According to r2SCAN, Rh$_2$CaSi (P6$_3$/mmc, no. 194) has a formation energy of -0.9 eV/atom. At the r2SCAN level, Ba$_3$Si$_2$ (P4$_3$2$_1$2, no. 96) shows a formation energy of -0.5 eV/atom.